Calculated properties

* K2LiP in Cmcm: PBEsol, with HSE06's band energies momentum relaxation time of electrons 20 fs, electron mobility from full matrix elements, along the best axis 160 cm²/(V s), electrons' density-of-states mass on HSE06's bands 0.23 mₑ, size of the Seebeck coefficient with 10¹⁸ electrons per cm³, by that model 290 μV/K, weighted electron mobility, the mobility times the density-of-states mass to the power 3/2 16 cm²/(V s), acoustic phonons' share of the electrons' resistance, to the nearest 5% 0.0 %